* SiO2(101) (α-cristobalite, single SiOH: 4.9 nm⁻²), surface O atom (bonded to Si, and to Hf of the adsorbate; 0.4 Å below the adsorbate-free surface's top heavy atom) beside the adsorbed product of the step O-Hf(NEtMe)3* + glycol → O-Hf(NEtMe)2(OCH2CH2OH)* + HNEtMe (earlier: Hf(NEtMe)4 binds at O-H and loses NEtMe as HNEtMe), coverage 0.61 per nm²: r2SCAN ΔSCF on r2SCAN+rVV10 geometries (remark: its lab check passed, but had no case like this; the product may have lower forms) core-level O 1s binding energy (from the vacuum level of the adsorbate-free surface, calibrated to one measured line) 536.37 eV, core-level O 1s binding-energy shift (relative to the substrate's own line) -1.60 eV, initial-state part of the O 1s shift (relative to the substrate's own line) -0.92 eV, final-state (screening) part of the O 1s shift (relative to the substrate's own line) -0.68 eV